{"compound": "IrKO2", "space_group": "P6_3/mmc, no. 194", "method": "DFT-PBEsol", "stiffness matrix element C13 [GPa]": 59.91, "stiffness matrix element C33 [GPa]": 175.3, "stiffness matrix element C44 [GPa]": 51.18, "Poisson's ratio (Hill)": 0.253, "v_L (polycrystal) [km s⁻¹]": 5.189, "transverse wave speed c_T in a polycrystalline solid [km s⁻¹]": 2.983}